Relaxed structures from a DFT study of the reaction O-H* + InI3 → O-InI2* + HI (first ligand exchange) on hydroxylated bixbyite In2O3(111), with 3.4 bridging OH per nm²

They can include metastable forms and reference structures, such as a clean host or a free molecule. Learned potentials proposed many of the starting structures, and made any amorphous part.

A slab (H12I3In49O78), relaxed in r2SCAN+rVV10 with the first 49 atoms held:
142
Lattice="14.3236 0 0 -7.1618 12.4046 0 0 0 27.5" pbc="T T F"
H 4.276 0.312 6.001
H 11.913 3.546 6
H 5.291 8.563 6
H 0.086 6.326 6.257
H -1.729 9.163 6.256
H 1.632 9.319 6.257
O 4.125 0.157 6.938
O 12.12 3.493 6.937
O 5.232 8.755 6.94
O -0.043 6.332 7.211
O 1.694 9.202 7.21
O -1.659 9.272 7.21
O 3.449 5.996 7.621
O -3.697 6.417 7.621
O 0.241 12.394 7.621
O 8.838 3.029 7.812
O 5.363 3.233 7.812
O 7.277 6.14 7.812
O 10.528 0.131 7.859
O 2.008 3.218 7.858
O 8.942 9.053 7.859
In -1.904 5.331 8.169
In 3.492 8.091 8.17
In -1.595 11.385 8.169
In 3.666 1.933 8.328
In 7.031 1.986 8.265
In 10.812 2.209 8.328
In 9.084 5.096 8.264
In 5.364 5.319 8.264
In 7 8.26 8.328
In -0.003 8.269 8.389
In 1.7 5.216 8.525
In -3.497 8.32 8.525
In 1.79 11.269 8.525
In 0.347 2.245 8.673
In -5.394 10.978 8.673
In 5.04 11.583 8.672
O 1.87 0.644 8.817
O 12.826 1.298 8.816
O 6.782 10.46 8.818
O -0.257 4.351 9.133
O 3.517 10.007 9.134
O -3.268 10.448 9.133
O 5.279 0.783 9.196
O 11.002 4.181 9.196
O 5.197 7.437 9.195
O -1.653 7.294 9.305
O 1.667 7.327 9.305
O -0.021 10.185 9.306
O 7.311 2.256 10.317
O 5.438 4.943 10.321
O 8.706 5.215 10.312
O 10.555 1.842 10.516
O 3.484 2.342 10.528
O 7.446 8.224 10.523
O 1.937 4.875 10.7
O -3.911 8.281 10.684
O 1.949 11.642 10.69
O 0.294 2.025 10.859
O -5.539 11.142 10.865
O 5.252 11.646 10.855
In 2.055 0.88 11.148
In 5.42 1.301 11.191
In 12.537 1.344 11.172
In 10.489 4.043 11.199
In 5.559 7.07 11.206
In 6.885 10.188 11.172
In -0.016 4.159 11.326
In 7.162 4.151 11.341
In -3.543 10.311 11.316
In 3.554 10.324 11.337
In 8.763 1.206 11.434
In 3.807 4.216 11.472
In 1.783 6.924 11.474
In 8.898 6.989 11.457
In -2.071 7.379 11.457
In 0.255 10.482 11.45
O -0.302 6.247 11.783
O 1.887 9.018 11.817
O -1.601 9.537 11.81
O -1.943 3.382 11.941
O -3.261 12.386 11.937
O 5.188 9.035 11.952
O 6.869 0.083 12.122
O 10.79 5.913 12.109
O 3.783 6.364 12.147
O 5.599 3.064 12.345
O 8.867 3.326 12.366
O 6.998 6.038 12.368
O 12.68 0.966 13.327
O 1.71 1.053 13.35
O 7.194 10.508 13.299
O 9.188 0.877 13.429
O 0.234 3.971 13.517
O 3.356 3.961 13.518
O 9.012 7.513 13.458
O -3.775 10.186 13.535
O 3.586 10.659 13.513
O 1.529 6.92 13.733
O -1.956 7.573 13.668
O 0.337 10.294 13.7
In -0.371 6.104 14.014
In -3.732 12.289 14.017
In -1.72 3.086 14.104
In 2.03 9.076 14.055
In 5.336 9.42 14.113
In -1.706 9.6 14.084
In 0.009 0.012 14.223
In 0.264 12.402 14.247
In 3.5 6.062 14.336
In 10.631 6.337 14.315
In 8.968 2.955 14.442
In 5.28 3.244 14.393
In 7.291 6.327 14.44
In 10.86 0.174 14.474
In 1.828 2.973 14.499
In 8.758 9.308 14.482
O -2.031 5.063 14.777
O 3.767 8.141 14.772
O 7.018 2.085 14.852
O 8.932 5.043 14.864
O 5.475 5.275 14.868
O 10.89 2.27 15.042
O 6.901 8.327 15.026
O -1.779 11.724 14.951
O 3.901 1.717 15.198
O -5.487 11.413 15.324
O 0.101 1.929 15.448
O 5.479 11.475 15.405
O 1.934 11.886 15.647
O 2.314 4.71 15.725
O -4.134 8.108 15.665
H -5.317 11.538 16.278
H 0.017 1.895 16.407
I -0.14 8.402 16.415
H 5.539 11.347 16.359
In 5.058 0.622 16.606
H 1.993 4.951 16.599
H -3.955 8.155 16.609
H 1.798 12.062 16.585
I 7.078 1.335 18.22
I -3.997 11.966 18.307

A slab (H12I3In49O78), relaxed in r2SCAN+rVV10 with the first 49 atoms held:
142
Lattice="14.3236 0 0 -7.1618 12.4046 0 0 0 27.5" pbc="T T F"
H 4.276 0.312 6.001
H 11.913 3.546 6
H 5.291 8.563 6
H 0.086 6.326 6.257
H -1.729 9.163 6.256
H 1.632 9.319 6.257
O 4.125 0.157 6.938
O 12.12 3.493 6.937
O 5.232 8.755 6.94
O -0.043 6.332 7.211
O 1.694 9.202 7.21
O -1.659 9.272 7.21
O 3.449 5.996 7.621
O -3.697 6.417 7.621
O 0.241 12.394 7.621
O 8.838 3.029 7.812
O 5.363 3.233 7.812
O 7.277 6.14 7.812
O 10.528 0.131 7.859
O 2.008 3.218 7.858
O 8.942 9.053 7.859
In -1.904 5.331 8.169
In 3.492 8.091 8.17
In -1.595 11.385 8.169
In 3.666 1.933 8.328
In 7.031 1.986 8.265
In 10.812 2.209 8.328
In 9.084 5.096 8.264
In 5.364 5.319 8.264
In 7 8.26 8.328
In -0.003 8.269 8.389
In 1.7 5.216 8.525
In -3.497 8.32 8.525
In 1.79 11.269 8.525
In 0.347 2.245 8.673
In -5.394 10.978 8.673
In 5.04 11.583 8.672
O 1.87 0.644 8.817
O 12.826 1.298 8.816
O 6.782 10.46 8.818
O -0.257 4.351 9.133
O 3.517 10.007 9.134
O -3.268 10.448 9.133
O 5.279 0.783 9.196
O 11.002 4.181 9.196
O 5.197 7.437 9.195
O -1.653 7.294 9.305
O 1.667 7.327 9.305
O -0.021 10.185 9.306
O 7.311 2.246 10.328
O 5.434 4.942 10.332
O 8.721 5.209 10.323
O 10.548 1.843 10.526
O 3.488 2.347 10.527
O 7.446 8.224 10.521
O 1.94 4.876 10.701
O -3.909 8.273 10.68
O 1.956 11.645 10.691
O -5.563 11.149 10.848
O 5.258 11.648 10.847
O 0.291 2.021 10.853
In 2.058 0.882 11.153
In 5.425 1.284 11.206
In 12.531 1.347 11.172
In 10.497 4.051 11.207
In 5.552 7.066 11.209
In 6.881 10.185 11.168
In -0.009 4.144 11.311
In -3.584 10.321 11.294
In 3.57 10.338 11.315
In 7.161 4.139 11.357
In 8.758 1.199 11.47
In 3.813 4.207 11.489
In 1.78 6.928 11.459
In 8.898 6.99 11.458
In -2.062 7.39 11.454
In 0.262 10.489 11.455
O -0.295 6.257 11.772
O 1.888 9.026 11.785
O -1.607 9.529 11.768
O -1.937 3.39 11.946
O 5.183 9.03 11.949
O -3.271 12.381 11.918
O 6.878 0.049 12.134
O 10.834 5.934 12.132
O 3.752 6.387 12.15
O 5.608 3.042 12.385
O 8.881 3.328 12.376
O 7.009 6.043 12.352
O 1.707 1.032 13.337
O 12.662 0.958 13.313
O 7.175 10.51 13.298
O 9.125 0.853 13.474
O 0.259 3.967 13.484
O 3.364 3.978 13.523
O 9.02 7.498 13.462
O -3.894 10.172 13.453
O 3.606 10.679 13.486
O 1.487 6.979 13.809
O -1.868 7.623 13.797
O 0.348 10.203 13.813
In -0.357 6.044 13.958
In 2.1 9.107 13.969
In -1.78 9.682 13.951
In -3.717 12.288 14.041
In -1.704 3.064 14.117
In 5.353 9.434 14.114
In 0.008 0.018 14.212
In 3.479 6.065 14.339
In 10.645 6.35 14.332
In 0.17 12.4 14.341
In 7.301 6.328 14.428
In 10.834 0.182 14.479
In 1.844 2.961 14.503
In 8.958 2.956 14.454
In 5.293 3.25 14.459
In 8.743 9.307 14.472
O -1.826 11.642 14.698
O -2.014 5.063 14.771
O 5.469 5.325 14.791
O 3.772 8.159 14.771
O 7.037 2.117 14.9
O 8.947 5.053 14.875
O 10.885 2.274 15.034
O 6.907 8.329 15.031
O 3.759 1.759 15.202
O 0.041 1.961 15.388
O -5.482 11.411 15.354
O 5.471 11.48 15.399
O 2.159 4.786 15.707
O -4.109 8.138 15.673
O 1.927 11.881 15.678
H -5.448 11.604 16.307
H 0.045 1.893 16.354
H 5.546 11.375 16.355
H 2.461 4.699 16.619
H -4.112 8.081 16.633
H 1.814 11.999 16.626
In 4.299 1.351 17.197
I 5.16 3.842 17.848
I -1.144 11.84 18.011
I 1.81 0.869 18.333

A slab (H12I3In49O78), relaxed in r2SCAN+rVV10 with the first 49 atoms held:
142
Lattice="14.3236 0 0 -7.1618 12.4046 0 0 0 27.5" pbc="T T F"
H 4.276 0.312 6.001
H 11.913 3.546 6
H 5.291 8.563 6
H 0.086 6.326 6.257
H -1.729 9.163 6.256
H 1.632 9.319 6.257
O 4.125 0.157 6.938
O 12.12 3.493 6.937
O 5.232 8.755 6.94
O -0.043 6.332 7.211
O 1.694 9.202 7.21
O -1.659 9.272 7.21
O 3.449 5.996 7.621
O -3.697 6.417 7.621
O 0.241 12.394 7.621
O 8.838 3.029 7.812
O 5.363 3.233 7.812
O 7.277 6.14 7.812
O 10.528 0.131 7.859
O 2.008 3.218 7.858
O 8.942 9.053 7.859
In -1.904 5.331 8.169
In 3.492 8.091 8.17
In -1.595 11.385 8.169
In 3.666 1.933 8.328
In 7.031 1.986 8.265
In 10.812 2.209 8.328
In 9.084 5.096 8.264
In 5.364 5.319 8.264
In 7 8.26 8.328
In -0.003 8.269 8.389
In 1.7 5.216 8.525
In -3.497 8.32 8.525
In 1.79 11.269 8.525
In 0.347 2.245 8.673
In -5.394 10.978 8.673
In 5.04 11.583 8.672
O 1.87 0.644 8.817
O 12.826 1.298 8.816
O 6.782 10.46 8.818
O -0.257 4.351 9.133
O 3.517 10.007 9.134
O -3.268 10.448 9.133
O 5.279 0.783 9.196
O 11.002 4.181 9.196
O 5.197 7.437 9.195
O -1.653 7.294 9.305
O 1.667 7.327 9.305
O -0.021 10.185 9.306
O 7.325 2.247 10.329
O 5.458 4.94 10.324
O 8.728 5.197 10.337
O 10.546 1.835 10.541
O 3.475 2.356 10.522
O 7.451 8.211 10.525
O 1.94 4.884 10.685
O -3.904 8.276 10.691
O 1.961 11.648 10.707
O 0.295 2.024 10.841
O -5.556 11.139 10.842
O 5.255 11.645 10.85
In 2.055 0.872 11.161
In 5.387 1.32 11.183
In 12.545 1.348 11.151
In 10.502 4.042 11.208
In 5.572 7.074 11.207
In 6.889 10.183 11.169
In 0 4.144 11.308
In -3.576 10.333 11.314
In 3.569 10.324 11.328
In 7.164 4.127 11.366
In 8.764 1.191 11.503
In 3.818 4.234 11.462
In 1.787 6.927 11.456
In 8.907 6.983 11.467
In -2.058 7.39 11.458
In 0.27 10.482 11.452
O -0.3 6.247 11.768
O 1.883 9.025 11.79
O -1.602 9.533 11.783
O -1.931 3.385 11.938
O -3.266 12.392 11.946
O 5.195 9.043 11.953
O 6.853 0.079 12.064
O 10.842 5.921 12.136
O 3.775 6.418 12.114
O 5.6 3.048 12.385
O 8.891 3.273 12.385
O 7.005 6.025 12.375
O 12.674 0.949 13.288
O 1.644 0.99 13.3
O 7.209 10.475 13.295
O 0.269 3.947 13.479
O 3.321 4.081 13.464
O 9.034 7.476 13.468
O -3.877 10.193 13.482
O 3.58 10.658 13.519
O 9.07 0.761 13.589
O 1.501 6.966 13.749
O -1.847 7.621 13.797
O 0.369 10.311 13.764
In -0.332 6.033 13.958
In 2.064 9.072 13.99
In -1.767 9.678 13.973
In -1.678 3.069 14.1
In 5.368 9.414 14.125
In -3.715 12.343 14.105
In 7.144 0.081 14.186
In -7.142 12.394 14.204
In 3.503 6.066 14.323
In -3.661 6.345 14.332
In 10.929 0.185 14.407
In 1.886 2.943 14.471
In 8.949 2.959 14.464
In 5.2 3.191 14.455
In 7.285 6.29 14.452
In 8.759 9.291 14.461
O 3.795 8.135 14.735
O -1.993 5.062 14.777
O -1.835 11.615 14.776
O 7.022 2.129 14.887
O 8.958 5.042 14.885
O 5.47 5.245 14.887
O 3.664 1.84 15.03
O 10.89 2.278 14.988
O 6.927 8.297 15.033
O 5.531 11.451 15.337
O 0.021 1.947 15.391
O -5.474 11.411 15.395
O 2.161 4.802 15.673
O -4.082 8.131 15.679
H -0.12 1.942 16.345
H 5.538 11.267 16.29
H -5.414 11.529 16.35
O 2.609 12.107 16.25
H 2.234 4.841 16.631
H -4.122 8.04 16.635
H 9.627 0.565 16.666
I 0.726 8.761 16.857
In 2.444 10.705 17.819
I 4.883 9.629 18.243
I 1.322 12.225 19.713

A slab (H12I3In49O78), relaxed in r2SCAN+rVV10 with the first 49 atoms held:
142
Lattice="14.3236 0 0 -7.1618 12.4046 0 0 0 27.5" pbc="T T F"
H 4.276 0.312 6.001
H 11.913 3.546 6
H 5.291 8.563 6
H 0.086 6.326 6.257
H -1.729 9.163 6.256
H 1.632 9.319 6.257
O 4.125 0.157 6.938
O 12.12 3.493 6.937
O 5.232 8.755 6.94
O -0.043 6.332 7.211
O 1.694 9.202 7.21
O -1.659 9.272 7.21
O 3.449 5.996 7.622
O -3.696 6.416 7.621
O 0.241 12.394 7.621
O 8.838 3.029 7.812
O 5.363 3.233 7.812
O 7.277 6.14 7.812
O 10.528 0.13 7.859
O 2.008 3.218 7.858
O 8.942 9.052 7.859
In -1.904 5.331 8.169
In 3.492 8.091 8.17
In -1.595 11.385 8.169
In 3.666 1.933 8.328
In 7.031 1.986 8.265
In 10.812 2.209 8.328
In 9.084 5.096 8.264
In 5.364 5.319 8.264
In 7 8.26 8.328
In -0.003 8.269 8.389
In 1.7 5.216 8.525
In -3.497 8.32 8.525
In 1.79 11.269 8.525
In 0.347 2.245 8.673
In -5.394 10.978 8.673
In 5.04 11.583 8.672
O 1.87 0.644 8.817
O 12.826 1.298 8.816
O 6.782 10.46 8.818
O -0.257 4.351 9.133
O 3.517 10.007 9.134
O -3.268 10.448 9.133
O 5.279 0.783 9.196
O 11.002 4.181 9.196
O 5.198 7.437 9.195
O -1.653 7.294 9.305
O 1.667 7.327 9.305
O -0.021 10.185 9.306
O 7.318 2.252 10.322
O 5.452 4.952 10.327
O 8.722 5.215 10.328
O 10.551 1.841 10.522
O 3.476 2.338 10.513
O 7.445 8.218 10.528
O 1.95 4.892 10.689
O -3.91 8.277 10.689
O 1.959 11.64 10.694
O 0.292 2.025 10.848
O -5.561 11.14 10.844
O 5.249 11.635 10.855
In 2.054 0.872 11.166
In 5.413 1.283 11.203
In 12.533 1.345 11.167
In 10.503 4.052 11.207
In 5.576 7.068 11.204
In 6.886 10.187 11.158
In 0.001 4.148 11.318
In -3.584 10.331 11.314
In 3.558 10.322 11.32
In 7.168 4.132 11.365
In 3.825 4.204 11.439
In 8.76 1.199 11.463
In 1.794 6.932 11.452
In 8.907 6.989 11.469
In -2.054 7.393 11.462
In 0.251 10.499 11.456
O -0.283 6.258 11.792
O 1.887 9.022 11.795
O -1.619 9.53 11.77
O -1.933 3.39 11.942
O -3.269 12.386 11.947
O 5.187 9.029 11.967
O 6.876 0.072 12.122
O 10.837 5.936 12.139
O 3.783 6.435 12.156
O 5.6 3.045 12.365
O 8.892 3.323 12.376
O 7.008 6.032 12.369
O 12.64 0.937 13.299
O 1.648 0.975 13.31
O 7.199 10.488 13.295
O 3.307 4.016 13.424
O 9.143 0.828 13.461
O 0.265 3.957 13.489
O 9.013 7.489 13.478
O -3.888 10.2 13.491
O 3.577 10.586 13.532
O 0.33 10.249 13.727
O 1.55 6.979 13.766
O -1.848 7.625 13.805
In -0.32 6.048 13.987
In 2.024 9.1 13.998
In -1.779 9.689 13.964
In -1.696 3.063 14.106
In 5.388 9.468 14.089
In -3.676 12.339 14.113
In -0.003 0.008 14.207
In 7.322 0.009 14.326
In 3.476 5.966 14.282
In -3.666 6.348 14.336
In 5.233 3.141 14.44
In 7.283 6.283 14.442
In 10.835 0.168 14.478
In 1.876 2.91 14.463
In 8.969 2.947 14.453
In 8.748 9.3 14.476
O -1.997 5.065 14.773
O 5.45 5.232 14.832
O -1.792 11.616 14.778
O 7.054 2.121 14.871
O 8.955 5.048 14.881
O 3.671 1.833 15.043
O 10.896 2.27 15.028
O 3.785 8.144 14.989
O 6.868 8.299 15.031
O 5.471 11.466 15.345
O 0.017 1.942 15.395
O -5.515 11.398 15.405
O 2.128 4.786 15.647
O -4.116 8.128 15.693
O 1.922 11.905 15.662
H -0.124 1.948 16.348
H 5.463 11.307 16.304
H -5.466 11.506 16.361
H 2.377 4.773 16.579
H -4.157 8.03 16.648
H 1.886 11.767 16.613
I 0.755 8.462 16.9
In 3.534 8.166 17.07
I 4.327 5.903 18.276
I 4.458 10.345 18.415

A slab (H11I2In49O78), relaxed in r2SCAN+rVV10 with the first 49 atoms held:
140
Lattice="14.3236 0 0 -7.1618 12.4046 0 0 0 27.5" pbc="T T F"
H 4.276 0.312 6.001
H 11.913 3.546 6
H 5.291 8.563 6
H 0.086 6.326 6.257
H -1.729 9.163 6.256
H 1.632 9.319 6.257
O 4.125 0.157 6.938
O 12.12 3.493 6.937
O 5.232 8.755 6.94
O -0.043 6.332 7.211
O 1.694 9.202 7.21
O -1.659 9.272 7.21
O 3.449 5.996 7.621
O -3.697 6.417 7.621
O 0.241 12.394 7.621
O 8.838 3.029 7.812
O 5.363 3.233 7.812
O 7.277 6.14 7.812
O 10.528 0.131 7.859
O 2.008 3.218 7.858
O 8.942 9.053 7.859
In -1.904 5.331 8.169
In 3.492 8.091 8.17
In -1.595 11.385 8.169
In 3.666 1.933 8.328
In 7.031 1.986 8.265
In 10.812 2.209 8.328
In 9.084 5.096 8.264
In 5.364 5.319 8.264
In 7 8.26 8.328
In -0.003 8.269 8.389
In 1.7 5.216 8.525
In -3.497 8.32 8.525
In 1.79 11.269 8.525
In 0.347 2.245 8.673
In -5.394 10.978 8.673
In 5.04 11.583 8.672
O 1.87 0.644 8.817
O 12.826 1.298 8.816
O 6.782 10.46 8.818
O -0.257 4.351 9.133
O 3.517 10.007 9.134
O -3.268 10.448 9.133
O 5.279 0.783 9.196
O 11.002 4.181 9.196
O 5.197 7.437 9.195
O -1.653 7.294 9.305
O 1.667 7.327 9.305
O -0.021 10.185 9.306
O 7.324 2.227 10.339
O 5.45 4.94 10.328
O 8.724 5.186 10.34
O 3.474 2.352 10.522
O 7.451 8.205 10.523
O 10.542 1.831 10.55
O 1.941 4.888 10.683
O -3.9 8.276 10.694
O 1.955 11.652 10.709
O 0.299 2.029 10.838
O -5.551 11.139 10.833
O 5.26 11.648 10.844
In 12.551 1.353 11.147
In 2.052 0.87 11.167
In 5.387 1.311 11.187
In 10.499 4.033 11.211
In 5.566 7.075 11.212
In 6.895 10.18 11.166
In 0.002 4.148 11.305
In -3.579 10.335 11.314
In 3.576 10.334 11.317
In 7.158 4.119 11.367
In 0.265 10.482 11.439
In 8.767 1.183 11.534
In 3.812 4.23 11.464
In 1.782 6.93 11.452
In 8.906 6.978 11.467
In -2.061 7.388 11.46
O -0.291 6.26 11.768
O 1.862 9.037 11.776
O -1.591 9.541 11.79
O -1.926 3.394 11.929
O 5.191 9.047 11.954
O -3.263 12.389 11.95
O 6.855 0.055 12.087
O 10.839 5.916 12.132
O 3.759 6.43 12.122
O 5.594 3.041 12.385
O 8.884 3.254 12.392
O 6.998 6.018 12.374
O 1.632 0.973 13.297
O 12.682 0.96 13.271
O 7.247 10.46 13.269
O 0.276 3.97 13.469
O 3.308 4.085 13.463
O 9.033 7.47 13.466
O -3.879 10.186 13.475
O 3.56 10.68 13.483
O 9.055 0.734 13.65
O 1.486 6.999 13.795
O -1.859 7.622 13.787
In 2.098 9.092 13.944
O 0.366 10.265 13.909
In -0.338 6.041 13.956
In -1.787 9.677 13.971
In -1.661 3.08 14.098
In 5.385 9.445 14.13
In -3.74 12.339 14.112
In 7.114 0.081 14.207
In 7.163 12.37 14.225
In 3.492 6.073 14.333
In 10.655 6.339 14.333
In 10.968 0.199 14.389
In 1.871 2.935 14.473
In 8.94 2.959 14.476
In 5.182 3.197 14.454
In 7.275 6.292 14.452
In 8.757 9.287 14.462
O 3.789 8.158 14.734
O -1.993 5.073 14.778
O -1.857 11.612 14.784
O 7.004 2.135 14.889
O 10.892 2.315 14.945
O 8.944 5.043 14.887
O 5.456 5.25 14.885
O 3.656 1.841 15.027
O 6.925 8.291 15.031
O 5.567 11.355 15.308
O 0.012 1.959 15.355
O -5.465 11.405 15.398
O 2.162 4.8 15.677
O -4.077 8.132 15.679
H -0.121 1.887 16.315
H -5.456 11.552 16.352
O 3.194 12.253 16.488
H 2.249 4.809 16.635
H -4.16 8.025 16.631
H 10.203 0.734 16.841
In 4.939 11.347 17.271
I 4.394 8.997 18.371
I 13.676 0.692 18.617

A slab (H11I2In49O78), relaxed in r2SCAN+rVV10 with the first 49 atoms held:
140
Lattice="14.3236 0 0 -7.1618 12.4046 0 0 0 27.5" pbc="T T F"
H 4.276 0.312 6.001
H 11.913 3.546 6
H 5.291 8.563 6
H 0.086 6.326 6.257
H -1.729 9.163 6.256
H 1.632 9.319 6.257
O 4.125 0.157 6.938
O 12.12 3.493 6.937
O 5.232 8.755 6.94
O -0.043 6.332 7.211
O 1.694 9.202 7.21
O -1.659 9.272 7.21
O 3.449 5.996 7.621
O -3.697 6.417 7.621
O 0.241 12.394 7.621
O 8.838 3.029 7.812
O 5.363 3.233 7.812
O 7.277 6.14 7.812
O 10.528 0.131 7.859
O 2.008 3.218 7.858
O 8.942 9.053 7.859
In -1.904 5.331 8.169
In 3.492 8.091 8.17
In -1.595 11.385 8.169
In 3.666 1.933 8.328
In 7.031 1.986 8.265
In 10.812 2.209 8.328
In 9.084 5.096 8.264
In 5.364 5.319 8.264
In 7 8.26 8.328
In -0.003 8.269 8.389
In 1.7 5.216 8.525
In -3.497 8.32 8.525
In 1.79 11.269 8.525
In 0.347 2.245 8.673
In -5.394 10.978 8.673
In 5.04 11.583 8.672
O 1.87 0.644 8.817
O 12.826 1.298 8.816
O 6.782 10.46 8.818
O -0.257 4.351 9.133
O 3.517 10.007 9.134
O -3.268 10.448 9.133
O 5.279 0.783 9.196
O 11.002 4.181 9.196
O 5.197 7.437 9.195
O -1.653 7.294 9.305
O 1.667 7.327 9.305
O -0.021 10.185 9.306
O 7.324 2.227 10.338
O 5.45 4.94 10.327
O 8.724 5.186 10.34
O 3.474 2.352 10.522
O 7.451 8.205 10.522
O 10.543 1.831 10.551
O 1.941 4.887 10.683
O -3.9 8.276 10.694
O 1.955 11.653 10.709
O 0.299 2.029 10.838
O -5.55 11.14 10.833
O 5.26 11.648 10.844
In 12.551 1.353 11.148
In 2.053 0.87 11.168
In 5.387 1.311 11.187
In 10.499 4.033 11.211
In 5.566 7.075 11.211
In 6.895 10.18 11.165
In 0.002 4.148 11.306
In -3.579 10.335 11.314
In 3.576 10.334 11.317
In 7.158 4.119 11.366
In 0.265 10.482 11.44
In 8.767 1.183 11.533
In 3.812 4.23 11.464
In 1.782 6.929 11.452
In 8.905 6.978 11.466
In -2.061 7.388 11.46
O -0.291 6.26 11.769
O 1.862 9.036 11.776
O -1.591 9.541 11.79
O -1.925 3.394 11.929
O 5.192 9.047 11.953
O -3.263 12.389 11.951
O 6.855 0.055 12.087
O 10.838 5.916 12.131
O 3.759 6.43 12.121
O 5.594 3.041 12.386
O 8.884 3.255 12.391
O 6.998 6.019 12.373
O 1.632 0.974 13.298
O 12.684 0.961 13.272
O 7.247 10.46 13.269
O 0.276 3.969 13.471
O 3.308 4.085 13.463
O 9.033 7.47 13.466
O -3.879 10.187 13.475
O 3.559 10.68 13.483
O 9.055 0.734 13.649
O 1.486 6.999 13.796
O -1.86 7.622 13.788
In 2.098 9.092 13.944
O 0.367 10.264 13.908
In -0.338 6.042 13.957
In -1.788 9.677 13.971
In -1.661 3.08 14.098
In 5.386 9.446 14.128
In -3.739 12.34 14.113
In 7.115 0.08 14.207
In 7.164 12.37 14.226
In 3.492 6.072 14.332
In 10.655 6.339 14.332
In 10.967 0.2 14.388
In 1.872 2.935 14.475
In 8.938 2.961 14.475
In 5.182 3.197 14.454
In 7.275 6.293 14.452
In 8.757 9.287 14.462
O 3.79 8.157 14.728
O -1.993 5.073 14.778
O -1.856 11.612 14.784
O 7.003 2.135 14.888
O 10.889 2.318 14.94
O 8.943 5.043 14.889
O 5.456 5.251 14.885
O 3.656 1.841 15.028
O 6.925 8.292 15.031
O 5.566 11.354 15.307
O 0.014 1.956 15.359
O -5.465 11.404 15.398
O 2.165 4.801 15.678
O -4.076 8.132 15.678
H -0.114 1.881 16.319
H -5.456 11.547 16.353
O 3.195 12.255 16.488
H 2.253 4.815 16.635
H -4.163 8.022 16.63
H 10.199 0.734 16.843
In 4.934 11.337 17.268
I 4.36 8.972 18.326
I 13.693 0.649 18.634

A slab (H11I2In49O78), relaxed in r2SCAN+rVV10 with the first 49 atoms held:
140
Lattice="14.3236 0 0 -7.1618 12.4046 0 0 0 27.5" pbc="T T F"
H 4.276 0.312 6.001
H 11.913 3.546 6
H 5.291 8.563 6
H 0.086 6.326 6.257
H -1.729 9.163 6.256
H 1.632 9.319 6.257
O 4.125 0.157 6.938
O 12.12 3.493 6.937
O 5.232 8.755 6.94
O -0.043 6.332 7.211
O 1.694 9.202 7.21
O -1.659 9.272 7.21
O 3.449 5.996 7.621
O -3.697 6.417 7.621
O 0.241 12.394 7.621
O 8.838 3.029 7.812
O 5.363 3.233 7.812
O 7.277 6.14 7.812
O 10.528 0.131 7.859
O 2.008 3.218 7.858
O 8.942 9.053 7.859
In -1.904 5.331 8.169
In 3.492 8.091 8.17
In -1.595 11.385 8.169
In 3.666 1.933 8.328
In 7.031 1.986 8.265
In 10.812 2.209 8.328
In 9.084 5.096 8.264
In 5.364 5.319 8.264
In 7 8.26 8.328
In -0.003 8.269 8.389
In 1.7 5.216 8.525
In -3.497 8.32 8.525
In 1.79 11.269 8.525
In 0.347 2.245 8.673
In -5.394 10.978 8.673
In 5.04 11.583 8.672
O 1.87 0.644 8.817
O 12.826 1.298 8.816
O 6.782 10.46 8.818
O -0.257 4.351 9.133
O 3.517 10.007 9.134
O -3.268 10.448 9.133
O 5.279 0.783 9.196
O 11.002 4.181 9.196
O 5.197 7.437 9.195
O -1.653 7.294 9.305
O 1.667 7.327 9.305
O -0.021 10.185 9.306
O 7.322 2.241 10.333
O 5.456 4.94 10.328
O 8.721 5.215 10.339
O 10.553 1.845 10.534
O 3.478 2.341 10.529
O 7.455 8.197 10.52
O 1.937 4.88 10.692
O -3.912 8.274 10.705
O 1.946 11.659 10.677
O -5.542 11.142 10.834
O 5.268 11.651 10.843
O 0.286 2.018 10.85
In 6.908 10.184 11.118
In 2.054 0.873 11.185
In 5.423 1.282 11.209
In 12.533 1.34 11.189
In 10.503 4.051 11.215
In 5.56 7.052 11.195
In -0.001 4.131 11.319
In -3.563 10.337 11.306
In 3.551 10.353 11.278
In 7.167 4.128 11.372
In 8.767 1.2 11.493
In 3.817 4.213 11.464
In 1.78 6.928 11.455
In 8.893 6.99 11.496
In -2.062 7.389 11.465
In 0.266 10.492 11.457
O -0.3 6.243 11.782
O 1.886 9.026 11.765
O -1.594 9.522 11.769
O 5.185 9.047 11.855
O -1.938 3.383 11.969
O -3.257 12.387 11.95
O 6.886 0.052 12.145
O 3.76 6.415 12.117
O 10.799 5.95 12.17
O 5.602 3.045 12.377
O 8.893 3.327 12.393
O 6.978 6.031 12.399
O 7.25 10.413 13.25
O 1.634 0.95 13.323
O 12.656 0.905 13.338
O 3.579 10.691 13.427
O 9.159 0.836 13.498
O 0.277 3.937 13.494
O 3.341 4.073 13.473
O 8.9 7.482 13.541
O -3.843 10.179 13.465
O 1.493 6.992 13.813
O -1.87 7.611 13.805
O 0.372 10.198 13.804
In 5.345 9.499 13.932
In -0.339 6.023 13.966
In 2.12 9.1 13.951
In -1.751 9.679 13.957
In -1.67 3.029 14.138
In -3.66 12.343 14.114
In 3.497 6.057 14.318
In 7.148 12.338 14.256
In 0.184 12.402 14.345
In 10.653 6.336 14.36
In 10.877 0.135 14.519
In 1.898 2.916 14.47
In 8.99 2.924 14.47
In 5.246 3.168 14.453
In 7.287 6.265 14.479
In 8.811 9.336 14.479
O 3.858 8.152 14.653
O -1.998 5.044 14.777
O -1.772 11.607 14.772
O 7.061 2.123 14.885
O 8.969 5.037 14.907
O 5.482 5.26 14.911
O 3.69 1.841 15.027
O 10.918 2.243 15.063
O 6.863 8.454 15.266
O 0.032 1.92 15.408
O 5.592 11.221 15.41
O -5.436 11.401 15.363
O 2.186 4.79 15.682
O -4.088 8.131 15.683
O 1.968 11.858 15.676
H -5.41 11.426 16.334
H -0.101 1.907 16.363
H 2.313 4.8 16.635
H -4.162 8.075 16.641
H 1.969 11.686 16.622
In 6.066 9.705 16.83
I 3.793 9.052 18.104
I 8.145 10.206 18.509
